Calculated properties

We ran MACE-MPA-0 (machine-learned potential) on Sc incorporated on the Zn sublattice in kesterite-type CZTS (on 1 of 4 sublattice sites) and found that its substitution energy is -1.99 eV.